The band of the Si-O stretch of O bonded to Al and Si (mixed with the Al-O stretch of O bonded to Al and Si; one mode per cell) at the reacting site after the step O-H* + SiMe3(NMe2) → O-SiMe3* + HNMe2 on amorphous Al2O3 surface with 7.2 OH groups per nm² (cell covering 1.1 square nanometres) was studied in r2SCAN+rVV10 (remark: one small patch, and a learned potential made the glass; the product may have lower forms), where its relative contribution of the named vibration to the band equals 61 %. The band of the Ge-O stretch of OH bonded to Ge (mixed with the torsion of OH bonded to Ge; one mode per cell) at the reacting site after the step Ge-O-H* + HfCl4 → Ge-O-HfCl3* + HCl (earlier: GeCl4 binds at O-H and loses Cl as HCl, then H2O replaces the grafted group's Cl with OH, releasing HCl (three times)) on α-cristobalite SiO2(101) with 4.9 single silanols per nm² (1.6 nm² cell) was studied in r2SCAN+rVV10 (remark: the product may have lower forms; less sure, as it couples to atoms that were held), where its relative contribution of the named vibration to the band equals 41 %.